First-principles data

PET-OMat-S (machine-learned potential) predicts that a neutral zirconium vacancy (V$_\text{Zr}$) (16-fold site) in Zr$_4$ZnO$_2$ (#11) (vs. pure elements, 28 atoms/cell) has a formation energy of 1.98 eV. rMS-RPBEl gives a neutral antimony-on-tantalum antisite defect (Sb$_\text{Ta}$) in Ti$_2$TaSb (#131) (vs. pure elements, 32 atoms/cell) (remark: doubtful: it includes the strain energy of another functional's geometry) a formation energy of 0.09 eV. r²SCAN+SOC predicts that a neutral Al-on-Ti antisite in Ti2MoAl (P4/mmm) (32-atom cell, from the pure elements) has a formation energy of 0.44 eV. HSE06 predicts that a neutral yttrium-on-copper antisite defect (Y$_\text{Cu}$) in Y$_3$CuO (#63) (vs. pure elements, 30 atoms/cell) (remark: doubtful: it includes the strain energy of another functional's geometry) has a formation energy of 2.42 eV. OFR2 predicts that a neutral C vacancy (next to 1 Ge and 3 Si) in GeSi3C (Cm) (40-atom cell, from the pure elements) (remark: doubtful: it includes the strain energy of another functional's geometry) has a formation energy of -0.94 eV. SevenNet-0 (machine-learned potential) predicts that a neutral Pb vacancy (site 1 of 3) in MgPb3S2Se2 (Pmm2) (32-atom cell, from the pure elements) has a formation energy of 1.69 eV. PBEsol gives a neutral N vacancy (site 3 of 5) in CsSrN9 (C2/c) (44-atom cell, from the pure elements) a formation energy of 0.65 eV. PBEsol gives a neutral nitrogen vacancy (V$_\text{N}$) in NaBa$_3$N (#194) (vs. pure elements, 30 atoms/cell) (remark: doubtful: two programs disagree under PBEsol) a formation energy of 2.37 eV. r2SCAN predicts that a neutral Te-on-Sn antisite in AgCuSnTe3 (P21/m) (24-atom cell, from the pure elements) has a formation energy of 0.56 eV. HSE06 predicts that a neutral tungsten vacancy (V$_\text{W}$) in Zr$_2$WSi$_2$ (#127) (vs. pure elements, 30 atoms/cell) (remark: doubtful: it includes the strain energy of another functional's geometry) has a formation energy of 2.25 eV. r²SCAN+D3(BJ)-ATM gives a neutral titanium vacancy (V$_\text{Ti}$) in K$_2$TiWN$_4$ (#82) (vs. pure elements, 40 atoms/cell) (remark: doubtful: it includes the strain energy of another functional's geometry) a formation energy of 12.26 eV. r2SCAN predicts that a neutral tellurium vacancy (V$_\text{Te}$) in FrRb$_3$Te$_2$ (#115) (vs. pure elements, 24 atoms/cell) has a formation energy of 3.98 eV. r2SCAN gives a neutral Pd-on-Fe antisite in TiFePd4 (Cmmm) (36-atom cell, from the pure elements) (remark: doubtful) a formation energy of -0.56 eV. r²SCAN+D3(BJ)-ATM gives a neutral Cl vacancy in Rb2GeCl4Br2 (I4/mmm) (36-atom cell, from the pure elements) (remark: doubtful: it includes the strain energy of another functional's geometry) a formation energy of 1.98 eV. PET-OMAD-S (machine-learned potential) gives a neutral Ti-on-Al antisite in TiIrCuAl (F-43m) (32-atom cell, from the pure elements) a formation energy of 0.61 eV. r2SCAN gives a neutral iridium self-interstitial (Ir$_\text{i}$) in YIr$_6$Ge$_3$Si (#187) (vs. pure elements, 33 atoms/cell) a formation energy of 4.13 eV. PBEsol gives a neutral lithium vacancy (V$_\text{Li}$) (6-fold site) in ordered K$_{0.4}$Li$_{0.6}$I (#12) (vs. pure elements, 30 atoms/cell) a formation energy of 3.43 eV. PBEsol gives neutral nitrogen at an interstitial site (N$_\text{i}$) in Mg$_2$RhIn$_3$ (#51) (vs. pure elements, 24 atoms/cell) a formation energy of 1.33 eV. HSE06 gives a neutral copper-on-selenium antisite defect (Cu$_\text{Se}$) (site 2 of 2) in YScCu$_2$O$_2$Se$_2$ (#99) (vs. pure elements, 32 atoms/cell) (remark: doubtful: it includes the strain energy of another functional's geometry) a formation energy of 3.96 eV. r2SCAN gives a neutral Se vacancy (site 1 of 4) in Cd3ZnSe4 (Pm) (32-atom cell, from the pure elements) a formation energy of 2.88 eV. PBEsol predicts that a neutral calcium vacancy (V$_\text{Ca}$) (site 1 of 2) in Ca$_2$PtSi (#160) (vs. pure elements, 28 atoms/cell) has a formation energy of 2.41 eV. PBEsol gives a neutral yttrium-on-palladium antisite defect (Y$_\text{Pd}$) (next to 4 Ca and 8 Pd) in CaYPd$_6$ (#123) (vs. pure elements, 32 atoms/cell) a formation energy of -1.10 eV. SevenNet-0 (machine-learned potential) gives a neutral magnesium vacancy (V$_\text{Mg}$) in MgRh$_2$NiC (#123) (vs. pure elements, 30 atoms/cell) a formation energy of 2.86 eV. HSE06 predicts that a neutral zinc vacancy (V$_\text{Zn}$) in NbPd$_5$Zn (#123) (vs. pure elements, 28 atoms/cell) (remark: doubtful: it includes the strain energy of another functional's geometry) has a formation energy of 2.70 eV. PBEsol predicts that a neutral fluorine vacancy (V$_\text{F}$) (site 1 of 3) in a sheet of MgSb$_2$F$_8$ (vs. pure elements, 33 atoms/cell) has a formation energy of 4.76 eV. BEEF-vdW gives a neutral Te vacancy (next to 4 Bi and 2 In) in InBi3Te4 (I4/mmm) (40-atom cell, from the pure elements) (remark: doubtful: it includes the strain energy of another functional's geometry) a formation energy of 0.18 eV. r2SCAN predicts that a neutral zinc vacancy (V$_\text{Zn}$) (site 2 of 3) in Sr$_2$Au$_3$Zn$_4$Sn (#115) (vs. pure elements, 30 atoms/cell) has a formation energy of 0.81 eV. r2SCAN gives a neutral N vacancy in TiMoN (P4/nmm) (24-atom cell, from the pure elements) a formation energy of 3.09 eV. r²SCAN+D3(BJ) gives a neutral oxygen vacancy (V$_\text{O}$) (site 2 of 2) in NaIO$_3$ (#62) (vs. pure elements, 40 atoms/cell) a formation energy of 2.02 eV. r2SCAN gives a neutral sulfur vacancy (V$_\text{S}$) in Mn$_3$Sn$_2$S$_2$ (#166) (vs. pure elements, 28 atoms/cell) (remark: doubtful: it includes the strain energy of another functional's geometry) a formation energy of 2.61 eV. HSE06 predicts that a neutral rhodium self-interstitial (Rh$_\text{i}$) in BaRh$_2$Zn$_2$ (#139) (vs. pure elements, 25 atoms/cell) (remark: doubtful: it includes the strain energy of another functional's geometry) has a formation energy of 1.32 eV. TM predicts that a neutral gallium vacancy (V$_\text{Ga}$) in Hf$_2$Ga$_2$Al (#127) (vs. pure elements, 40 atoms/cell) (remark: doubtful: it includes the strain energy of another functional's geometry) has a formation energy of 2.39 eV.